Compound  Symmetry  Case  observed  Theory  E_vac − EF [eV]
LuSiB  P-6m2  (11-22) facet  -  r²SCAN  3.91
Hf3C2O  C2/m  (310) facet  -  r²SCAN  2.53
LiSn2Se3  Immm  (103) surface  -  r2SCAN+rVV10  4.68
La3Pd4  R-3  (14-50) facet  -  r²SCAN  3.01
Ti7Ta8RuC16  P-1  (013) facet  -  r²SCAN  3.75
Nd5Ni6In11  Cmmm  (331) facet, spin polarization neglected  -  r²SCAN  3.86
Ti7Ta8WC16  P-1  (03-2) surface  -  r²SCAN  3.62
Ta6Zn7  R-3m  (11-26) facet  -  r²SCAN  4.38
Ir2AlGe2  P-3m1  (0001) facet  -  r²SCAN  4.81
Pd8Ga2Te  C2/m  (001) facet  -  r²SCAN  4.55
ScFeSi  Pnma  (102) facet  -  r²SCAN  3.62
ThIr2Si2  P4/nmm  (112) surface  -  r²SCAN  4.06
PdTa3S6  P6322  (0001) facet  -  r2SCAN+rVV10  4.99
La3Ru8B6  Fmmm  (010) facet  -  r²SCAN  2.95
Ta5N6  P63/mcm  (11-22) facet  -  GGA-PBEsol  4.21
FeNi4  Cmmm  (131) facet  FeNi4 (Fm-3m): work function 5 eV  r²SCAN  4.64
YNbN2  Pnma  (014) facet  -  r²SCAN  3.31
Nb6ReAu  Pm-3  (201) facet  -  r²SCAN  4.12
gamma-trititanium pentoxide  -  (112) facet  -  r2SCAN+rVV10  4.12
Ti6ON2  P-31m  (2-1-12) facet  -  r2SCAN+rVV10  3.21
C15 ZrFe2  Fd-3m  (211) facet  -  r²SCAN  3.78
Fe2Co  I4/mmm  (103) facet  -  r²SCAN  4.91
CaRh2Ge2  I4/mmm  (001) surface  -  r²SCAN  2.23
HfZr2N3  P-3m1  (10-12) facet  -  r2SCAN+rVV10  2.23
LaAu2In3  C2/m  (201) facet  -  r²SCAN  3.41
Zr5Sn3N  P63/mcm  (21-32) surface  -  r²SCAN  3.64
LiSn4Se5  I4/m  (310) facet  -  r2SCAN+rVV10  4.57
Ti2WGa  P4/mmm  (103) facet  -  r²SCAN  4.41
B2 TiOs  Pm-3m  (100) surface  -  r²SCAN  3.24
InRuO4  I41md  (100) facet  -  r²SCAN  6.29
BaMg5Ga2  Immm  (130) facet  -  r²SCAN  3.37
Fe5Co4Ge  C2/m  (110) surface  -  r²SCAN  4.46